Simulation summary

## Al$_{2}$PSb in R3m, rhombohedral, +2.4% (0001) biaxial strain, out-of-plane dimension fixed
r2SCAN results
mean distance to the nearest neighbour: 2.483 Å
shortest distance from Sb to its first shell of neighbours: 2.631 Å
longest distance from Sb to its first shell of neighbours: 2.685 Å

## TaNbMo$_{6}$ in P4/mmm, tetragonal, +2% (100) biaxial strain, out-of-plane dimension fixed
r2SCAN results
mean distance to the nearest neighbour: 2.775 Å
shortest distance from Nb to its first shell of neighbours: 2.776 Å
longest distance from Nb to its first shell of neighbours: 2.809 Å

## LiMoOsAl in F$\bar{4}$3m, cubic, +2.4% (001) biaxial strain, out-of-plane dimension fixed
r2SCAN results
mean distance to the nearest neighbour: 2.657 Å
shortest distance from Li to its first shell of neighbours: 2.657 Å
longest distance from Li to its first shell of neighbours: 2.657 Å

## BiTeF in P6$_{3}$mc, hexagonal, +2% (0001) biaxial strain, out-of-plane dimension fixed
r2SCAN results
mean distance to the nearest neighbour: 2.724 Å
shortest distance from Bi to its first shell of neighbours: 2.575 Å
longest distance from Bi to its first shell of neighbours: 2.575 Å

## BaCu3O4 in Cmmm, +3% biaxial strain in the (010) plane, other dimensions held
r2SCAN results
mean distance to the nearest neighbour: 2.056 Å
shortest distance from Ba to its first shell of neighbours: 2.880 Å
longest distance from Ba to its first shell of neighbours: 2.880 Å

## K$_{2}$H$_{2}$Se in C2/c, monoclinic, lattice parameters set to K$_{2}$H$_{2}$Te values
HSE06 results
mean distance to the nearest neighbour: 2.339 Å
mean distance from the Se site to its 10 nearest neighbours: 3.578 Å

## Ta2WMoC4 in P3m1, on the lattice of Ta2WMoN4
r2SCAN results
mean distance to the nearest neighbour: 2.181 Å
mean distance from the C site to its 6 nearest neighbours: 2.204 Å

## CdZn$_{3}$S$_{3}$Se in R3m, rhombohedral, lattice parameters set to MgZn$_{3}$S$_{3}$Se values
r2SCAN results
mean distance to the nearest neighbour: 2.351 Å
mean distance from the Cd site to its 4 nearest neighbours: 2.480 Å

## Pt$_{2}$S$_{3}$Te in P3m1, trigonal, +3% (0001) biaxial strain, out-of-plane dimension fixed
r²SCAN+D3(BJ) results
mean distance to the nearest neighbour: 2.489 Å
shortest distance from Te to its first shell of neighbours: 2.613 Å
longest distance from Te to its first shell of neighbours: 2.613 Å

## RbInS2 in I4/mcm, on the lattice of KInS2
r2SCAN results
mean distance to the nearest neighbour: 2.706 Å
mean distance from the Rb site to its 10 nearest neighbours: 3.361 Å

## IrSn in Pnma, orthorhombic, lattice parameters set to IrGe values
r2SCAN results
mean distance to the nearest neighbour: 2.527 Å
mean distance from the Sn site to its 6 nearest neighbours: 2.551 Å

## La$_{2}$ZnSi in Amm2, orthorhombic, lattice parameters set to La$_{2}$AlSi values
r2SCAN results
mean distance to the nearest neighbour: 2.884 Å
mean distance from the Zn site to its 2 nearest neighbours: 2.551 Å

## Ca$_{4}$AsBiO in I4mm, tetragonal, lattice parameters set to Ca$_{4}$AsSbO values
r2SCAN results
mean distance to the nearest neighbour: 2.611 Å
mean distance from the Bi site to its 9 nearest neighbours: 3.295 Å

## hexagonal diamond Si in P63/mmc, +3% biaxial strain in the (10-10) plane, other dimensions held
r2SCAN results
mean distance to the nearest neighbour: 2.377 Å
shortest distance from Si to its first shell of neighbours: 2.377 Å
longest distance from Si to its first shell of neighbours: 2.433 Å

## BiRhI$_{6}$ in C2, monoclinic, uniaxial ε_[100] = -2.25%, ε$_{⊥}$ = 0
r²SCAN+D3(BJ) results
mean distance to the nearest neighbour: 2.740 Å
shortest distance from I to its first shell of neighbours: 2.688 Å
longest distance from I to its first shell of neighbours: 3.043 Å

## SrAg$_{2}$SiS$_{4}$ in I222, orthorhombic, lattice parameters set to BaAg$_{2}$SiS$_{4}$ values
r2SCAN results
mean distance to the nearest neighbour: 2.372 Å
mean distance from the Sr site to its 8 nearest neighbours: 3.290 Å